DFT results

r2SCAN+U+rVV10 gives ilmenite-type manganese metastannate (space group R3̄, rhombohedral) an enthalpy of formation of -1.99 eV/atom.

r2SCANh gives tetragonal Ca₁₅MgGe₁₆N₃₂ (space group I4̄, tetragonal) an enthalpy of formation of -0.78 eV/atom.